Computed values

Task: estimate the r2SCAN+rVV10 result for a P_O center in BaB₂GeO₆ (R3̄) (substitution level 1/24).
Answer: substitutional energy 7.04 eV